r²SCAN gives an O atom (bonded to 1 In, 1 Ga and 1 Zn; 3.19 Å from the defect) at interstitial H (charge +1; as a hydroxyl; nearest metals Zn at 2.5 Å, In at 2.6 Å, In at 2.6 Å, In at 2.7 Å and Ga at 2.9 Å) in low-density amorphous InGaZnO4 (5.53 g/cm³) (remark: not checked against measurements; a learned potential made the glass; without the cell's charged background, about 0.2 eV higher per unit of positive charge; with the core hole its sign may differ) an initial-state ΔBE(O 1s) vs. the O mean in the defect-free film of -0.22 eV and a defect-induced initial-state shift in the O 1s binding energy of the same atom of -0.04 eV.